DFT results

HSE06-D3//r²SCAN+rVV10 gives bis(1-dimethylamino-2-methyl-2-propoxo)germanium adsorbed on hydroxylated α-Al2O3(0001), with 15.3 bridging OH per nm² (undissociated, 0.73 molecules/nm²) (remark: not checked against measurements) an adsorption energy, negative when adsorption is favourable of -1.43 eV.
RPBE-D3//r²SCAN+rVV10 predicts that HfCp(NMe2)3 adsorbed on Si(110), with one H on each top Si atom (undissociated, 0.80 molecules/nm²) (remark: not checked against measurements) has an adsorption energy, negative when adsorption is favourable of -0.59 eV.
RPBE-D3//r²SCAN+rVV10 gives SiMe4 adsorbed on dried amorphous SiO2, with strained, exposed Si and 1.4 free OH per nm² (coverage 0.69 per nm², intact) (remark: the same calculation in r2SCAN+rVV10 missed its lab check; one small patch, and a learned potential made the glass; the surface is metastable, as it has a lower form) an adsorption energy, negative when adsorption is favourable of -0.45 eV.
rev-vdW-DF2 predicts that SiH3(NEt2) adsorbed on bare Cu(111) (coverage 1.14 per nm², intact) (remark: the same calculation in r2SCAN+rVV10 missed its lab check) has an adsorption energy, negative when adsorption is favourable of -0.92 eV.
RPBE predicts that NH adsorbed on bare Ru(0001) (coverage 0.99 per nm², intact) (remark: the same calculation in r2SCAN+rVV10 missed its lab check) has an adsorption energy, negative when adsorption is favourable of -4.71 eV.
optB88-vdW//rev-vdW-DF2 predicts that Mo((CH3)3CN)2(N(CH3)2)2 adsorbed on Mo(110) precovered with 3.4 N(CH3)2 per nm² (surface cell area 1.75 nm²) (remark: the same calculation in rev-vdW-DF2 missed its lab check on clean surfaces) has a surface binding energy of the adsorbate, E_b (negative if bound) of -0.91 eV.
RPBE-D3//r²SCAN+rVV10 gives SnCl4 on the hydroxylated (-111) facet of monoclinic-phase HfO2 bearing both terminal (2.3 nm⁻²) and bridging (2.3 nm⁻²) OH (undissociated, 0.76 molecules/nm²) (remark: not checked against measurements; a bond of the surface opens) an adsorption energy, negative when adsorption is favourable of -1.51 eV.
rev-vdW-DF2 gives cyclo[CH2CH2CH2CH2CHCH] adsorbed on Ir(211) (remark: this method missed its lab check) a surface binding energy of the adsorbate, E_b (negative if bound) of -2.09 eV and a ΔE_form (ref. CH4(g) and H2(g)) of 3.14 eV.
ωB97M-V//r²SCAN+rVV10 gives O2 adsorbed on monolayer WS2 (freestanding) (undissociated, 0.72 molecules/nm²) (remark: not checked against measurements) an adsorption energy, negative when adsorption is favourable of -0.11 eV.